Simulation summary

crystal, symmetry, functional, cross-section at the first peak of the C K edge by the Bethe-Salpeter equation [Mb]
CAsOF7, P21/m, the Bethe-Salpeter equation for an X-ray absorption spectrum (on r²SCAN's bands), 9.80